Calculated properties

We ran DFT-r2SCAN on Mo diffusion via vacancies in iridium(IV) oxide (P42/mnm, No. 136) (substituting for Ir, as a complex with a vacant Ir site) (remark: this method missed its lab check; a lower path may be missing) and found that its activation energy of diffusion at a fixed vacancy concentration is 4.05 eV.